As3 Ge2 P1 Zn2 (C2), Al-on-Zn substitution | HSE | transition level ε(+1/0) measured from the VBM: 1.35 eV | transition level ε(+1/0) measured down from the CBM: 0.00 eV
Co1 Nb4 S8 (P6_3/mmc), (10-11) slab, top layer 2 S, then 4 Nb | r²SCAN | WF: 4.39 eV
Co2FeGa0.25Si0.75 (Fm-3m), random mixed crystal | r²SCAN | formation enthalpy: -0.39 eV per atom
In0.733Ca0.267Te (Fm-3m), random alloy | r2SCAN+rVV10 | atomic volume: 30.6 Å^3/atom
baddeleyite (ZrO2), Ca–Ti complex (Ca_Zr–Ti_Zr) | HSE (remark: the host may rearrange around Ca_Zr–Ti_Zr(+1); a lower state of Ca_Zr–Ti_Zr(+1) may be missing; the host may rearrange around Ca_Zr(0)) | binding energy Eb (energy released on pairing) for Ca_Zr× + Ti_Zr• ⇌ (Ca_Zr-Ti_Zr)•: 0.87 eV
Al3 Ca8 (P-1), neutral Ca vacancy, under Ca-rich conditions, 2i site with fractional coordinates 0.27, 0.15, 0.8 | r²SCAN | E_form: 0.56 eV
Ca1 Cu1 Se2 Te1 Y1 (Cmcm), Mg-on-Y substitution | r2SCAN+rVV10 with HSE06 band edges | transition level ε(0/−1) measured from the VBM: 0.03 eV | transition level ε(0/−1) measured down from the CBM: 1.44 eV
Ta5Si1.5Ge1.5 (I4/mcm), random alloy | r²SCAN | atomic volume: 16.1 Å^3/atom
Ba2 C2 F3 O6 Y1 (Pbcn), neutral Ba vacancy, Ba-rich chemical potentials | r²SCAN | E_form: 11.44 eV
ZrPt3Al2 (P63/mmc), (0001) surface, ending in half a plane of Pt over Al | r²SCAN | perpendicular relaxation of the outermost platinum atoms away from the slab's central plane: -0.44 Å
Al2 La1 Pt3 (P6/mmm), (11-21) slab, top layer half a plane of Pt, then LaPt2Al2 | r²SCAN | surface energy: 1.41 J m-2
Ge3 N1 Zr5 (P6_3/mcm), (0001) slab, top layer 2 Zr (out of Zr2N), then Zr3Ge3 and, on the other side, top layer N (out of Zr2N), then Zr3Ge3 | r²SCAN | surface energy γ̄ (mean of top and bottom surfaces): 1.91 J m-2 | average isotropic surface stress (positive = tensile): 1.2 N/m
Pt2 Se3 Tl1 (P-3m1), F-on-Se substitution | r2SCAN with HSE06 band edges | full width at half maximum of the emission band at 300 K for electron capture at charge +1: 0.21 eV
alpha-V2O5 (Pmmn), S-on-O substitution, reduced coordinates (0.25, 0.1, 0.49), position 4e | r2SCAN+rVV10 with HSE06 band edges (remark: further charges may be stable) | zero-phonon transition energy for hole capture by the q = +2 defect: 2.00 eV | lattice reorganization energy λ (h⁺ capture, initial q = +2): 0.90 eV | ⟨ħω⟩ (h⁺ capture, initial q = +2): 68 meV | lower bound on the Huang–Rhys factor S for hole capture in charge state +2: 13.2 | classical energy barrier for hole capture by multiphonon emission at charge +2: 0.34 eV | Eem (radiative h⁺ capture, initial charge +2): 1.10 eV
Co1 Ru3 Y2 (R-3m), (01-12) slab, top layer half a plane of CoRu, then Y | r²SCAN | Co magnetic moment (topmost sites, within atomic spheres): 1.85 Bohr magnetons
Bi2CoO3(SO4) (Pbcm), (010) surface, ending in half a plane of O over Co, from the bulk band edges | HSE | VBM depth below vacuum: 7.39 eV